DFT results

Compound & System & Method & Remark & ¹⁷O quadrupolar coupling constant C_Q [MHz] \\
\hline
low-density amorphous InGaZnO$_{4}$ (5.53 g/cm³) & O atom (bonded to 1 In, 1 Ga and 1 Zn; 3.19 Å from the defect) at interstitial H (charge +1; as a hydroxyl; nearest metals Zn at 2.5 Å, In at 2.6 Å, In at 2.6 Å, In at 2.7 Å and Ga at 2.9 Å) & HSE06 on r2SCAN geometries & such values missed their lab check; a learned potential made the glass & 5.69 \\